{"formula": "NbV", "sg": "Pm-3m", "xc": "PET-OMAD-S (machine-learned potential)", "mixing energy relative to V and Nb in the Im-3m structure [meV/atom]": 44.02}